[r²SCAN] W at the Σ3 (111)[1-10] symmetric tilt grain boundary of bcc Mo, solute on the roomiest Mo site, 0.69 nm² of boundary per solute atom (remark: this method missed its lab check): segregation energy relative to a substitutional site in bulk Mo (negative = favorable segregation) = 0.12 eV